First-principles data

Task: estimate the PET-OMat-S (machine-learned potential) result for CsLu₂Br₇ (Cmmm).
Answer: shear modulus (Hill average) 13.88 GPa, Young's modulus (Hill average) 35.60 GPa, highest zone-centre vibration of the computed cell 174.8 cm⁻¹, Poisson's ratio (Hill average) 0.283, longitudinal speed of sound in a polycrystal 3.063 km/s and transverse speed of sound in a polycrystal 1.686 km/s

Q: What does v2-sregTM give for rock-salt strontium polonide(001) surface (13.5 Å film)?
A: The ionization potential is 4.54 eV.